Simulation summary

At the r2SCAN+rVV10 level, hexagonal titanium ditelluride (space group P6₃mc) (remark: without LO-TO splitting) shows a highest-frequency Γ mode without LO–TO splitting of 279 cm^-1.

At the HSE06 level, tetragonal Pd₂AgGa (space group P4/mmm) (remark: doubtful: it includes the strain energy of another functional's geometry) shows a formation energy per atom of -0.59 eV atom⁻¹.

At the MS2 level, Ga2AlBN4 (space group P-42m) shows a computed electronic band gap of 3.12 eV.

According to PBE0, trigonal ordered Sn₀.₂₅Si₀.₇₅ (space group P3̄m1) (remark: doubtful) has a computed electronic band gap of 1.08 eV.

According to PBEsol, orthorhombic LaAuAl (space group Imm2) (on the lattice of LaZnAl) has an intrinsic resistivity at 300 K of 43.8 micro-ohm cm.

At the PET-MAD-S 1.6 (machine-learned potential) level, MoCuAl4 (space group I4/mmm) (remark: without LO-TO splitting) shows a highest-frequency Γ mode without LO–TO splitting of 380 cm^-1.

According to MACE-MPA-0 (machine-learned potential), rhombohedral LaSc₂N (space group R3̄m) has a formation energy per atom of -0.87 eV atom⁻¹.

At the PBEsol level, orthorhombic In₃RhGa₂ (space group Immm) shows a K_0 of 72 GPa.